Calculated properties

Cd2Mg2ZnSe5 (space group R3m)
functional: DFT (PBEsol)
calculated E$_{g}$ (direct): 0.980 eV